Simulation summary

Pt2SSe3 (Cm), at 6 GPa
functional: r2SCAN+D3(BJ)
longest center-to-vertex distance in the Pt coordination polyhedron: 2.500 angstrom
relative change in volume ΔV/V0: -11.33 %